With HSE03, we obtain for a 2D sheet of ordered In0.5Ga0.5Te (remark: doubtful) an electron affinity (EA) of 3.64 eV.
With PBE, we obtain for Sr2PbTiO6 (I4/m) a calculated electronic band gap of 1.76 eV.
With PBEsol, we obtain for HfGe2SiO8 (Pm) (-0.8% equibiaxial strain in (001)) a V/N of 9.7 Å³/atom.
Calculations on TiWO5 (Pmn21) (+1% equibiaxial strain in (010)) with PBEsol yield a cell length a of 3.812 Å, a cell length b of 3.834 Å, a cell length c of 12.64 Å, a mass density of 5.604 g/cm3, a mean nearest-neighbour (NN) spacing of 1.810 Å and a distance from tungsten to the closest atom in its first coordination shell of 1.769 Å.
Calculations on Pb2AlVO6 (P4/mmm) (4 GPa) with PBE yield a V/N of 11.4 Å³/atom.
Calculations on GeSi2O6 (C222) (+1.6% uniaxial deformation along [001]) with PBE yield a longest O bond length in the first coordination shell of 1.746 Å and a strain averaged over the two transverse directions of -0.679 %.
With PBE0@PBE, we obtain for ZrWO5 (Pm) (+2% biaxial strain parallel to (001), zero out-of-plane strain) a calculated smallest direct gap of 3.373 eV.
With LDA, we obtain for LaFeAl2O6 (I-42m) (remark: not the ground state) a largest atomic spin magnetic moment of 3.804 μ_B.
Calculations on Pr2MgSnO6 (P4/mmm) with MACE-MPA-0 (machine-learned potential) yield a V/N of 12.9 Å³/atom.
Calculations on PdAu4 (C2/m) with MACE-MPA-0 (machine-learned potential) yield a V/N of 17.4 Å³/atom.
Calculations on GaAlNAs (R3m) (+1% uniaxial deformation along [0001]) with r2SCAN yield a near-Fermi-level density of states (DOS, window half-width ≈ 0.2 eV) of 0.133 states/eV per atom.
Calculations on Ti2CrC2N (I4mm) with PET-OMat-S (machine-learned potential) yield a bulk modulus K of 247 GPa.